Calculated properties

PBE+D3 predicts that CuPt-ordered In₀.₅Ga₀.₅Sb (+2% uniaxial strain along [11-20], other dimensions held) (remark: doubtful: it includes the strain energy of another functional's geometry) has an energy relative to the unstrained cell of -3.955 meV/atom.
DFT (PBE) gives monoclinic Ru₅GeSi₂ in P2/m, No. 10 (-3% biaxial strain in the (100) plane, other dimensions held) an energy relative to the unstrained cell of 48.78 meV/atom and a mean in-plane stress, positive in tension of -20.99 GPa.
DFT (PBE) predicts that tetragonal Ba₂HfTaO₆ in P4/mmm, No. 123 (-3.6% uniaxial strain along [001]) has an energy relative to the unstrained cell of 20.26 meV/atom and a uniaxial stress, positive in tension of -12.93 GPa.
r2SCAN meta-GGA predicts that Ti4Co7Ge3Si3 in R3m (-1% biaxial strain in the (0001) plane) has an energy relative to the unstrained cell of 3.506 meV/atom and a mean in-plane stress, positive in tension of -4.425 GPa.
DFT (PBEsol) gives rhombohedral ordered Mg₀.₁₂₅Zn₀.₁₂₅Hg₀.₇₅Se₀.₁₂₅S₀.₁₂₅Te₀.₇₅ in R3m, No. 160 (+1.5% biaxial strain in the (0001) plane) an energy relative to the unstrained cell of 2.973 meV/atom and a mean in-plane stress, positive in tension of 1.034 GPa.
DFT (PBE) gives orthorhombic ZnBi₂O₆ in Pmn2₁, No. 31 (+2.4% uniaxial strain along [010], other dimensions held) an energy relative to the unstrained cell of 1.843 meV/atom and a uniaxial stress, positive in tension of 1.879 GPa.
DFT (PBE) predicts that orthorhombic GeSi₂O₆ in C222, No. 21 (-1.6% biaxial strain in the (001) plane) (remark: doubtful: it includes the strain energy of another functional's geometry) has an energy relative to the unstrained cell of 7.218 meV/atom.
MACE-MPA-0 (machine-learned potential) predicts that an isolated sheet of CrTaSe₄ (+1.6% uniaxial strain along a shortest lattice vector, other dimensions held) has an energy relative to the unstrained cell of 1.667 meV/atom and a uniaxial stress, positive in tension of 0.915 N/m.
SevenNet-l3i5 (machine-learned potential) predicts that Ba3TaTi2O9 in Cmmm (-0.5% uniaxial strain along [001]) has an energy relative to the unstrained cell of 0.246 meV/atom and a uniaxial stress, positive in tension of -1.143 GPa.
SevenNet-l3i5 (machine-learned potential) predicts that rhombohedral ordered Mg₀.₅Zn₀.₅O in R-3m, No. 166 (+2.25% biaxial strain in the (0001) plane) has an energy relative to the unstrained cell of 9.489 meV/atom and a mean in-plane stress, positive in tension of 6.688 GPa.
SevenNet-0 (machine-learned potential) predicts that monoclinic ordered Sc₀.₆₂₅Al₀.₁₂₅In₀.₂₅N in P2, No. 3 (-2.25% biaxial strain in the (001) plane) has an energy relative to the unstrained cell of 15.19 meV/atom and a mean in-plane stress, positive in tension of -9.803 GPa.
SevenNet-0+D3(BJ) (machine-learned potential) gives monoclinic Sn₂PtS₅Se in Cm, No. 8 (+3% biaxial strain in the (100) plane) an energy relative to the unstrained cell of 7.439 meV/atom and a mean in-plane stress, positive in tension of 1.735 GPa.
SevenNet-l3i5 (machine-learned potential) predicts that rhombohedral LaTi₂BiO₆ in R32, No. 155 (-0.8% biaxial strain in the (0001) plane) has an energy relative to the unstrained cell of 1.102 meV/atom and a mean in-plane stress, positive in tension of -1.791 GPa.
DFT (PBE) gives fluorite cerium dioxide (-2% uniaxial strain along [110]) an energy relative to the unstrained cell of 2.898 meV/atom and a uniaxial stress, positive in tension of -3.369 GPa.
DFT (PBE) predicts that monoclinic GeSSe in Cc, No. 9 (-3% uniaxial strain along [001], other dimensions held) has an energy relative to the unstrained cell of 4.388 meV/atom and a uniaxial stress, positive in tension of -1.484 GPa.
MACE-MPA-0 (machine-learned potential) predicts that MnCoPdNi in Pmm2 (+2.25% biaxial strain in the (100) plane) has an energy relative to the unstrained cell of 12.87 meV/atom and a mean in-plane stress, positive in tension of 6.946 GPa.